Crystal & Space group & Functional & Result \\
\hline
mercury gold telluride (HgAu2Te2) & C2/m, No. 12 & r2SCAN with spin–orbit coupling & valence-band spin-splitting energy 0.00 meV; spin-splitting parameter α of the valence band 0.00 eV Å; spin splitting of the conduction band 0.00 meV; spin-splitting coefficient αCB 0.00 eV Å \\
CsMgAuS2 & Cmme & r2SCAN with spin–orbit coupling & valence-band spin-splitting energy 0.00 meV; spin-splitting parameter α of the valence band 0.00 eV Å; spin splitting of the conduction band 0.00 meV; spin-splitting coefficient αCB 0.00 eV Å \\
C14H11NO & P2_1, No. 4 & r2SCAN with spin–orbit coupling & valence-band spin-splitting energy 0.00 meV; spin splitting of the conduction band 0.00 meV \\
BaPoO3 & P2_1/m, No. 11 & r2SCAN with spin–orbit coupling & valence-band spin-splitting energy 0.00 meV; spin-splitting parameter α of the valence band 0.00 eV Å; spin splitting of the conduction band 0.00 meV; spin-splitting coefficient αCB 0.00 eV Å \\
rubidium sodium calcium chloride (RbNaCaCl4) & Imma, No. 74 & r2SCAN with spin–orbit coupling & valence-band spin-splitting energy 0.00 meV; spin-splitting parameter α of the valence band 0.00 eV Å; spin splitting of the conduction band 0.00 meV; spin-splitting coefficient αCB 0.00 eV Å \\
barium palladium tin oxide (Ba3PdSn2O9) & P-3m1, No. 164 & r2SCAN with spin–orbit coupling & valence-band spin-splitting energy 0.00 meV; spin-splitting parameter α of the valence band 0.00 eV Å; spin splitting of the conduction band 0.00 meV; spin-splitting coefficient αCB 0.00 eV Å \\
C13H13N3O5 & P-1, No. 2 & r2SCAN with spin–orbit coupling & valence-band spin-splitting energy 0.00 meV; spin-splitting parameter α of the valence band 0.00 eV Å; spin splitting of the conduction band 0.00 meV; spin-splitting coefficient αCB 0.00 eV Å \\
sodium silver fluoride (NaAg2F3) & Pmmn, No. 59 & r2SCAN with spin–orbit coupling & valence-band spin-splitting energy 0.00 meV; spin-splitting parameter α of the valence band 0.00 eV Å; spin splitting of the conduction band 0.00 meV; spin-splitting coefficient αCB 0.00 eV Å \\
C21H28Cl6O3 & P1, No. 1 & r2SCAN with spin–orbit coupling & valence-band spin-splitting energy 0.00 meV; spin splitting of the conduction band 1 meV \\
TlZn4Sb3O12 & R3 & r2SCAN with spin–orbit coupling & valence-band spin-splitting energy 0.00 meV; spin splitting of the conduction band 0.00 meV \\
Cs2MgCl4 & Pnma & r2SCAN with spin–orbit coupling & valence-band spin-splitting energy 0.00 meV; spin-splitting parameter α of the valence band 0.00 eV Å; spin splitting of the conduction band 0.00 meV; spin-splitting coefficient αCB 0.00 eV Å \\
Rb2Na2P2Se6 & C2/m, No. 12 & r2SCAN with spin–orbit coupling & valence-band spin-splitting energy 0.00 meV; spin-splitting parameter α of the valence band 0.00 eV Å; spin splitting of the conduction band 0.00 meV; spin-splitting coefficient αCB 0.00 eV Å \\
(NH4)2PO3F & Pna2_1, No. 33 & r2SCAN with spin–orbit coupling & valence-band spin-splitting energy 0.00 meV; spin splitting of the conduction band 0.00 meV \\
Ag3AsSe4 & Pmn2_1, No. 31 & r2SCAN with spin–orbit coupling & valence-band spin-splitting energy 4 meV; spin splitting of the conduction band 0.00 meV; spin-splitting coefficient αCB 0.08 eV Å \\
lanthanum tin bromide (La2SnBr8) & C2/m, No. 12 & r2SCAN with spin–orbit coupling & valence-band spin-splitting energy 0.00 meV; spin-splitting parameter α of the valence band 0.00 eV Å; spin splitting of the conduction band 0.00 meV; spin-splitting coefficient αCB 0.00 eV Å \\
silver vanadium tungsten oxide (AgVWO6) & P-31c, No. 163 & r2SCAN with spin–orbit coupling & valence-band spin-splitting energy 0.00 meV; spin-splitting parameter α of the valence band 0.00 eV Å; spin splitting of the conduction band 0.00 meV; spin-splitting coefficient αCB 0.00 eV Å \\
Ti(TeO3)2 & P2_1/c, No. 14 & r2SCAN with spin–orbit coupling & valence-band spin-splitting energy 0.00 meV; spin-splitting parameter α of the valence band 0.00 eV Å; spin splitting of the conduction band 0.00 meV; spin-splitting coefficient αCB 0.00 eV Å \\
lithium calcium aluminum nitride (LiCaAl3N4) & I4_1/a, No. 88 & r2SCAN with spin–orbit coupling & valence-band spin-splitting energy 0.00 meV; spin-splitting parameter α of the valence band 0.00 eV Å; spin splitting of the conduction band 0.00 meV; spin-splitting coefficient αCB 0.00 eV Å \\
potassium hafnium hydride (K2HfH6) & P-62m, No. 189 & r2SCAN with spin–orbit coupling & valence-band spin-splitting energy 0.00 meV; spin-splitting parameter α of the valence band 0.06 eV Å; spin splitting of the conduction band 95 meV \\
calcium magnesium bismuth phosphide (CaMg2BiP) & P3m1, No. 156 & r2SCAN with spin–orbit coupling & valence-band spin-splitting energy 0.00 meV; spin splitting of the conduction band 5 meV; spin-splitting coefficient αCB 0.34 eV Å \\
CuAu-ordered copper aluminium diselenide & - & r2SCAN with spin–orbit coupling & valence-band spin-splitting energy 0.00 meV; spin splitting of the conduction band 0.00 meV; spin-splitting coefficient αCB 0.06 eV Å \\
barium gallium antimonide (Ba3Ga2Sb4) & C2/c, No. 15 & r2SCAN with spin–orbit coupling & valence-band spin-splitting energy 0.00 meV; spin-splitting parameter α of the valence band 0.00 eV Å; spin splitting of the conduction band 0.00 meV; spin-splitting coefficient αCB 0.00 eV Å \\
cesium bismuth oxide (Cs3BiO4) & Imm2, No. 44 & r2SCAN with spin–orbit coupling & valence-band spin-splitting energy 0.00 meV; spin splitting of the conduction band 0.00 meV \\
RbKBe2Cl6 & C2/c & r2SCAN with spin–orbit coupling & valence-band spin-splitting energy 0.00 meV; spin-splitting parameter α of the valence band 0.00 eV Å; spin splitting of the conduction band 0.00 meV; spin-splitting coefficient αCB 0.00 eV Å \\
Mg2InSbO6 & R3, No. 146 & r2SCAN with spin–orbit coupling & valence-band spin-splitting energy 9 meV; spin splitting of the conduction band 0.00 meV \\
CdIn2S4 & Fd-3m & r2SCAN with spin–orbit coupling & valence-band spin-splitting energy 0.00 meV; spin-splitting parameter α of the valence band 0.00 eV Å; spin splitting of the conduction band 0.00 meV; spin-splitting coefficient αCB 0.00 eV Å \\
magnesium zinc telluride (Mg2ZnTe3) & Cc, No. 9 & r2SCAN with spin–orbit coupling & valence-band spin-splitting energy 0.00 meV; spin splitting of the conduction band 0.00 meV \\
thallium indium chloride (TlInCl2) & P4mm, No. 99 & r2SCAN with spin–orbit coupling & valence-band spin-splitting energy 23 meV; spin splitting of the conduction band 310 meV \\
Ag2SeF6 & C2/m, No. 12 & r2SCAN with spin–orbit coupling & valence-band spin-splitting energy 0.00 meV; spin-splitting parameter α of the valence band 0.00 eV Å; spin splitting of the conduction band 0.00 meV; spin-splitting coefficient αCB 0.00 eV Å \\
rubidium lanthanum bismuth sulfide (Rb3LaBi2S6) & C2/m, No. 12 & r2SCAN with spin–orbit coupling & valence-band spin-splitting energy 0.00 meV; spin-splitting parameter α of the valence band 0.00 eV Å; spin splitting of the conduction band 0.00 meV; spin-splitting coefficient αCB 0.00 eV Å \\
hafnium iron palladium antimonide (Hf2FePdSb2) & I-42d, No. 122 & r2SCAN with spin–orbit coupling & valence-band spin-splitting energy 6 meV; spin splitting of the conduction band 1 meV \\
cesium potassium beryllium bromide (CsKBeBr4) & P2_1/m, No. 11 & r2SCAN with spin–orbit coupling & valence-band spin-splitting energy 0.00 meV; spin-splitting parameter α of the valence band 0.00 eV Å; spin splitting of the conduction band 0.00 meV; spin-splitting coefficient αCB 0.00 eV Å \\